First-principles data

gaseous CrO2Me2, name: dimethyldioxochromium by B2GP-PLYP-D3(BJ)//ωB97X-D3(BJ) (remark: not checked against measurements; the double hybrid and the other functionals disagree; spin-contaminated; an electronic state is unsure) -> VIE 13.33 eV
gaseous InF2(OH), name: difluoro(hydroxo)indium by r2SCAN-D4//ωB97X-D3(BJ) (remark: not checked against measurements) -> VIE 11.90 eV, first adiabatic ionization energy 11.04 eV, vertical electron affinity EA_v 1.10 eV, EA_ad 2.15 eV, vertical electron detachment energy of the anion 3.12 eV